Computed values

rev-vdW-DF2 predicts that the reaction Hf(N(CH3)2)4* + H* → Hf(N(CH3)2)3* + HN(CH3)2* on Si-terminated HfSi(210) (axes b < c < a) (remark: the saddle is only one stage's, and another may be higher; DFT didn't follow the whole path) has a breaking Hf-N bond distance at the TS of 2.37 Å, a N-H bond length in the transition state (forming bond) of 1.42 Å, a magnitude of the TS imaginary frequency with the slab atoms held fixed of 1238 cm⁻¹, a net Bader charge on the adsorbate in the activated complex of -0.29 e and a zero-point vibrational energy correction to the forward reaction barrier of -0.01 eV.

rev-vdW-DF2 predicts that the reaction HfNCl3* → HfCl3* + N* on Hf/N-terminated HfN(100) (remark: the saddle has no imaginary mode on a rigid slab; the barrier may be too low, as DFT didn't follow the whole path) has a breaking Hf-N bond distance at the TS of 2.87 Å, a net Bader charge on the adsorbate in the activated complex of -1.36 e and a zero-point vibrational energy correction to the forward reaction barrier of -0.03 eV.